With HSE06-D3(BJ)//r2SCAN+rVV10, we obtain for the reaction Si2H6(g) → SiH3* + SiH3* (dissociative adsorption; SiH3 goes to the In atom and SiH3 to the P atom) at two top atoms that face each other across a trough (bare In and bare P) on bare InP(110) (periodic cell with a 1.47 nm² cross section) (remark: r2SCAN+rVV10 missed its lab check on barriers) a ΔE‡ relative to the adsorbed reactants of 0.81 eV, a ΔETS (vs. separated reactants) of 0.01 eV, an activation barrier for the reverse reaction of 0.86 eV and an effective activation barrier E_eff (maximum height of any state above any preceding state) of 0.81 eV.

With ωB97M-V//r2SCAN+rVV10, we obtain for the reaction Al(CH3)3(g) → Al(CH3)2* + CH3* (dissociative adsorption; Al(CH3)2 goes to the As atom and CH3 to the Ga atom) at two bonded surface atoms (bare Ga and bare As) on (111)A-oriented GaAs with a clean 2×2 surface (1.66 nm² slab cell) (remark: r2SCAN+rVV10 missed its lab check on barriers) an activation energy with respect to the adsorbed reactant of 0.07 eV, an energy of the transition state above the separated reactants of -0.79 eV, an activation energy of the reverse reaction of 0.55 eV and a ΔE‡_overall, largest rise from any state to a subsequent one of 0.07 eV.

Calculations on the reaction O-H* + O-TiBr3* → (O)2TiBr2* + HBr (later ligand exchange; following O-H* + TiBr4 → O-TiBr3* + HBr; the grafted Ti is bonded to one O and one OH of the surface) on a-SiO₂ with 4.1 OH/nm² (1.45 nm² slab cell) with ωB97M-V//r2SCAN+rVV10 (remark: r2SCAN+rVV10 missed its lab check on barriers; one patch of a glass that a learned potential made) yield an activation barrier of 0.73 eV and an Eb,rev referenced to the adsorbed products of 0.51 eV.

With RPBE//r2SCAN+rVV10, we obtain for the etch step ClF3(g) → ClF2 (on a further N) + F (on the site's own Si), with none of the surface's bonds parted (the first reaction of ClF3 near the Si-N back bond of (*N)SiF3; once the site has reacted with 2 HF) on amorphous Si₃N₄ terminated with 4.3 F atoms and 4.3 NH groups per nm² (Si site with starting neighbours F 1.57 Å, F 1.58 Å, F 1.58 Å, N 1.67 Å, cell area 1.16 nm²) (remark: r2SCAN+rVV10 missed its lab check on barriers; another bond may react more easily; its edge-sharing tetrahedra may be unusually reactive; one patch of a glass that a learned potential made; one site of one small amorphous model; the surface is metastable, as it has a lower form) a reaction barrier measured from the adsorbed initial state of 0.13 eV and a ΔETS vs. isolated reactants of -0.25 eV.